First-principles data

Compound; Case; Method; Magnetic moment [μB/atom]
NiO; (001) film, about 10 Å thick, with Cu for the outermost Ni; DFT-PBEsol; 0.3